First-principles data

* Pb2Se11 (P21212): r2SCAN+rVV10 mean atomic volume 28.1 A^3/atom
* CsRbCdSnTe4 (I222): r2SCAN+rVV10 bulk elastic modulus 19 GPa